Computed values

Q: What does PBEsol give for cubic YAlS3 in Pm-3m (at a pressure of 2.5 GPa) (remark: doubtful)?
A: The lowest zone-center optical phonon frequency (negative if imaginary) is -169.9 cm-1.

Task: estimate the rev-vdW-DF2 result for hexagonal molybdenum ditelluride ((0001)-plane biaxial strain: +4.5%).
Answer: lowest zone-center optical phonon frequency (negative if imaginary) 23.71 cm-1

Q: What does PBE give for orthorhombic ruthenium disulfide in Pnnm?
A: The lowest zone-center optical phonon frequency (negative if imaginary) is 157.2 cm-1.

Q: What does MACE-MPA-0 (machine-learned potential) give for monoclinic Bi3Sb in Pm?
A: The lowest zone-center optical phonon frequency (negative if imaginary) is 23.98 cm-1.